Simulation summary

SnB₂O₃F₂ in P31m, trigonal, at 300 K
functional: r²SCAN+rVV10
lattice thermal conductivity along the a axis within a single 100 nm grain: 8.5 W/m·K
κL along b in a single 100 nm grain: 8.5 W/m·K
intragrain lattice thermal conductivity along c for a grain size of 100 nm: 2.0 W/m·K